Calculated properties

r2SCAN+rVV10 run on adsorbed antimony cluster of 5 atoms on single-layer WSe2, lowest in energy among the flat-lying isomers finished: shortest Sb-Sb distance within the cluster = 2.67 Å, shortest distance to a surface Se atom = 3.60 Å, net Bader charge on the cluster = 0.09 e, net Hirshfeld spin moment on the cluster = 0.9 μB, adhesion energy against the free cluster frozen in this shape (positive if bound) = 0.91 eV
r2SCAN+rVV10 run on 4-atom Sb cluster on α-cristobalite SiO2(101) with 4.9 F per 100 Å², lowest-energy 3D or upright configuration finished: shortest Sb-Sb distance within the cluster = 2.82 Å, shortest distance to a surface F atom = 3.60 Å, net Bader charge on the cluster = 0.07 e, net Hirshfeld spin moment on the cluster = 0.0 μB, adhesion energy against the free cluster frozen in this shape (positive if bound) = 0.38 eV